| Crystal | Theory | Distance to the closest Co atom at the transition state for the easiest surface hop [angstrom] | Adatom height at the transition state of the easiest hop, relative to the clean surface's outermost atom [angstrom] | Bader charge at the transition state for the most favourable hop [e] | abs(μ_spin) on the adatom (Hirshfeld, easiest-hop saddle) [μB] |
|---|---|---|---|---|---|
| single adsorbed iridium atom on (0001)-oriented cobalt strained 1.5% in biaxial tension | RPBE | 2.32 | 1.80 | -0.49 | 1.46 |